Simulation summary

Ba2OTe [#129]; r²SCAN+rVV10; mean electron mass 0.39 electron masses